First-principles data

Compound & Theory & Remark & hop frequency per pathway along the bottom of the step at 25 °C [s⁻¹] & hop frequency per pathway along the bottom of the step at 100 °C [s⁻¹] & hop frequency per pathway along the bottom of the step at 250 °C [s⁻¹] & hop frequency per pathway along the bottom of the step at 400 °C [s⁻¹] \\
\hline
single Cu adatom at a close-packed Cu(100) step with Si occupying half of the edge sites in alternation & transition-state theory on r2SCAN+rVV10 & this method missed its lab check on barriers; the added element's arrangement is assumed & 190000 & 5.6e+06 & 2.6e+08 & 2.2e+09 \\